An O atom (bonded to 3 In and 1 Ga; to 2 In and 1 Ga without the defect; 3.55 Å from the defect) at an O vacancy holding one H (charge -1; as H on metal; the missing O was bonded to 2 In and 2 Zn; nearest metals Zn at 1.9 Å, In at 2.0 Å, In at 2.5 Å, Zn at 2.8 Å and In at 3.5 Å) in amorphous InGaZnO4 (cooled at 270 K/ps) was studied in r²SCAN (remark: not checked against measurements; a learned potential made the glass; metals trap two of the electrons, and in HSE06 such forms are almost never as stable as charge +1; includes a lasting rearrangement of the glass; without the cell's charged background, about 0.2 eV higher per unit of positive charge; with the core hole its sign may differ), where its initial-state O 1s core-level binding energy shift relative to the O average in the defect-free film equals 0.37 eV and its initial-state ΔBE(O 1s) vs. the same atom without the defect equals 0.16 eV.